Calculated properties

| Crystal | Case | Method | Remark | Result |
|---|---|---|---|---|
| Ru(0001), with a quarter layer of O in hcp hollows (2×2) | Ge atom (in Cl2Ge; bonded to 2 Cl, and to O and Ru of the surface) of reacted GeCl4 (split into Cl2Ge (on O and Ru) and 2 × Cl (on Ru)), coverage 0.99 per nm² | r2SCAN ΔSCF on r2SCAN+rVV10 geometries | not checked against measurements; a 3p hole stands in for the 3d one; other products may be lower | Ge 3d5/2 BE shift from Ge with 4 bonded Cl neighbors in GeCl₄ vapor (WF of the adsorbate-free surface added) -4.14 eV; Ge 3d5/2 BE shift due to initial-state effects, relative to Ge with bonds to 4 Cl in GeCl₄ vapor, with the adsorbate-free surface's WF added -1.46 eV; final-state (FS) term of the Ge 3d5/2 CLS (ref. Ge bound to 4 Cl in GeCl₄ gas, adsorbate-free surface WF added) -2.68 eV |
| adsorbate-free Cu(111) | Ge atom (in C3H9GeO3; bonded to 3 O, and to Cu of the surface) of reacted Ge(OMe)4 (split into C3H9GeO3 (on Cu) and CH3O (on Cu)), adsorption density 1.14 nm⁻² | PBEsol ΔSCF on r2SCAN+rVV10 geometries | not checked against measurements; a 3p hole stands in for the 3d one; other products may be lower | core-level Ge 3d5/2 binding-energy shift (relative to Ge bonded to 4 O in gaseous Ge(OMe)4, after adding the adsorbate-free surface's work function) -2.21 eV |